According to r2SCAN+rVV10 with HSE06 band edges, NiBr₂(0001) deposited on BaF₂(111) has a hole barrier from NiBr₂ into BaF₂ of 1.78 eV and an electron barrier from BaF₂ into NiBr₂ of -3.78 eV.